Calculated properties

[DFT (LDA)] hexagonal La2YScO6 [P-6m2]: bulk modulus = 119 GPa
[TPSSh] orthorhombic ordered CaTe0.2Se0.8 [Immm], at 1.5 GPa: computed band gap = 2.34 eV
[vdW-DF2] trigonal PbMgSnS3 [P3m1]: formation energy = -0.95 eV/atom
[DFT-r2SCAN] In3P2As [I-4m2]: computed band gap = 0.69 eV
[DFT (LDA)] cubic Ba3AsBr3 [Pm-3m]: lowest optical phonon at the zone centre (negative if imaginary) = 19.99 cm⁻¹, birefringence (extraordinary less ordinary index) = 0.000
[DFT-HSE06] Sc2MnAuC [P4/mmm], at 4 GPa (remark: not the ground state): density of states within about 0.2 eV of the Fermi level = 0.293 states/eV per atom, spin polarisation near the Fermi level = 23.03 %, largest spin moment on one atom = 3.598 μB
[DFT-PBEsol] orthorhombic In2Ga2N3As [Pmm2]: density of states within about 0.2 eV of the Fermi level = 0.115 states/eV per atom, shear modulus (Hill average) = 45.16 GPa, Young's modulus (Hill average) = 120.4 GPa, Poisson's ratio (Hill average) = 0.333, Vickers hardness (empirical estimate) = 6.819 GPa, longitudinal speed of sound in a polycrystal = 5.309 km/s
[DFT-HSE06] tetragonal Al3As2Sb [I-4m2]: transverse speed of sound in a polycrystal = 3.189 km/s, elastic Debye temperature = 361.1 K
[PET-MAD-S 1.6 (machine-learned potential)] Pt2IBr3 [P1], -2% biaxial strain in the (001) plane: energy relative to the unstrained cell = 1.217 meV/atom, mean in-plane stress, positive in tension = -0.293 GPa
[DFT-PBEsol] trigonal Ba2SrAs2 [P-3m1], (0001) in-plane biaxial strain of -1.5%: volume = 34.5 Å³/atom
[DFT-HSE06] hexagonal ordered Nb2In0.5Ga0.5C [P-6m2]: density of states within about 0.2 eV of the Fermi level = 0.359 states/eV per atom
[DFT-r2SCAN] monoclinic ordered CdGe0.5Si0.5AsP [C2]: hole mass (harmonic mean over directions) = 0.197 m_e, highest zone-centre vibration of the computed cell = 449.4 cm⁻¹, energy of mixing from Cd2GeSiP4 and Cd2GeSiAs4 in the I-4 structure = 6.017 meV/atom
[LDA (VWN)] tetragonal ordered Hf0.5Zr0.5RuSb [P-4m2]: density of states within about 0.4 eV of the Fermi level = 1.071 states/eV per atom
[DFT-PBEsol] ZrVCu2Ge4 [P4mm] (remark: without LO-TO splitting): highest zone-center phonon = 266 cm-1
[PBEsol+DMFT] tetragonal LaRu2In2C [P4/mmm]: largest lasting moment of a d shell in the paramagnet = 0.093 μB, largest instantaneous moment of a d shell = 1.500 μB, mass enhancement of the quasiparticles = 1.076
[vdW-DF3-opt1] monoclinic HfZrSnS6 [Cm]: volume = 22.4 Å³/atom